Simulation summary

Crystal; Case; Functional; Remark; Result
bare Ru(0001); hexafluoroacetylacetone (enol) adsorbed, 1.01 nm² cell, gas at 10 Pa; transition-state theory on rev-vdW-DF2//r2SCAN+rVV10; this method missed its lab check on desorption; lg θ_eq for molecular adsorption at 250 °C, with no reactions considered 0.0
Si-CH3-terminated amorphous SiO2 (4.1 groups per nm²); (cyclopentadienyl)tris(dimethylamido)hafnium adsorbed, lateral cell area 1.45 nm², under 10 Pa of gas; transition-state theory on r2SCAN+rVV10; "not checked against measurements; one patch of a glass that a learned potential made; the slab may have a lower form"; lg θ_eq for molecular adsorption at 250 °C, with no reactions considered -8.3
NH2/NH-terminated amorphous Si3N4 (4.3 NH2/nm², 4.3 NH/nm²); "tricarbonyl(trimethylenemethane)ruthenium adsorbed on a full inhibitor layer of dichlorodimethylsilane (bound by SiMe2Cl2 + H* → SiC2H6Cl* + HCl; 2.6 per nm²), lateral cell area 1.16 nm², under 10 Pa of gas"; transition-state theory on HSE06-D3(BJ)//r2SCAN+rVV10; "not checked against measurements; one patch of a glass that a learned potential made; the slab has a lower form; with estimated vibrations"; lg θ_eq for molecular adsorption at 250 °C, with no reactions considered -8.9
OH-terminated amorphous HfO2 (6.7 OH nm⁻²); "tetrakis(dimethylamido)hafnium adsorbed on a full inhibitor layer of trimethoxy(phenyl)silane (bound by SiPh(OMe)3 + H* → SiC8H11O2* + CH4O; 2.5 per nm²), lateral cell area 1.19 nm², under 10 Pa of gas"; transition-state theory on HSE06-D3(BJ)//r2SCAN+rVV10; "not checked against measurements; one patch of a glass that a learned potential made; with estimated vibrations"; lg θ_eq for molecular adsorption at 250 °C, with no reactions considered -7.7
bare tungsten(110); butanal adsorbed, lateral cell area 1.13 nm², under 10 Pa of gas; transition-state theory on optB88-vdW//r2SCAN+rVV10; not checked against measurements; lg θ_eq for molecular adsorption at 250 °C, with no reactions considered 0.0
bare TiN(100); "MoO2Cl2 adsorbed on a full inhibitor layer of hexafluoroacetylacetone (enol) (bound by Hhfac → C5HO2F6* + ½ H2; 2.8 per nm²), 1.78 nm² cell, gas at 10 Pa"; transition-state theory on rev-vdW-DF2//r2SCAN+rVV10; "not checked against measurements; its electronic state is in doubt; with estimated vibrations"; lg θ_eq for molecular adsorption at 400 °C, with no reactions considered -11.3
OH-terminated amorphous Al2O3 (7.2 OH nm⁻²); trimethylindium adsorbed, lateral cell area 1.11 nm², under 10 Pa of gas; transition-state theory on ωB97M-V//r2SCAN+rVV10; "not checked against measurements; includes a surface proton's move; one patch of a glass that a learned potential made; the slab has a lower form"; lg θ_eq for molecular adsorption at 250 °C, with no reactions considered -1.9
bare copper(111); "pentakis(dimethylamido)tantalum adsorbed on a full inhibitor layer of butanethiol (bound by BuSH → C4H9S* + ½ H2; 6.1 per nm²), lateral cell area 1.48 nm², under 10 Pa of gas"; transition-state theory on optB88-vdW//r2SCAN+rVV10; "not checked against measurements; with estimated vibrations"; lg θ_eq for molecular adsorption at 250 °C, with no reactions considered -9.6